Within r2SCAN and r2SCAN+rVV10, Mo2WS6 (P-6m2) is found to have a largest electro-optic tensor element rij of 0.09 pm/V, a maximum electro-optic figure of merit n³r of 4.40 pm/V and a largest electro-optic n³r normalised to the permittivity along the field of 0.33 pm/V.

TeS (P1) was studied in r2SCAN+rVV10, where its specific heat at constant volume at 298 K equals 0.293 kJ/(kg K).